Calculations on hexagonal AuMg3 (P63/mmc, No. 194) (at the lattice parameters of Mg3Ir) with r2SCAN meta-GGA (remark: doubtful) yield a D(E) averaged from about 0.2 eV below to about 0.2 eV above E_F of 0.274 states/eV per atom.
With PBE+U, we obtain for orthorhombic Cr2O3F (Amm2, No. 38) a V/N of 10.6 Å^3/atom.
Calculations on CrAl3 (Pm-3m) (on the lattice of CrIr3) with DFT (PBE) yield a total magnetic moment per atom of 0.62 μB per atom.
With SevenNet-0 (machine-learned potential), we obtain for rhombohedral Co10MoNb (R-3, No. 148) a G_VRH of 53.64 GPa, a Young's modulus E in the Hill approximation of 147.3 GPa, an elastic modulus C11 of 280.7 GPa, an elastic modulus C12 of 191.7 GPa, an elastic modulus C13 of 131.7 GPa and an elastic modulus C33 of 281.9 GPa.
Calculations on cubic PbCsBr3 (Pm-3m, No. 221) with GW (G0W0@PBE) yield a computed minimum vertical band gap of 2.580 eV.
Calculations on tetragonal HfGeO4 (P-421m, No. 113) with r²SCANh yield a computed minimum vertical band gap of 4.156 eV.
Calculations on Sn2GeSi5 (Cm) with DFT (PBE) (remark: doubtful) yield a Debye temperature from elastic constants of 366.7 K.
Calculations on cubic Ga4CdMgO8 (F-43m, No. 216) with AM05 (remark: doubtful: it includes the strain energy of another functional's geometry) yield an E_form of -1.99 eV/atom.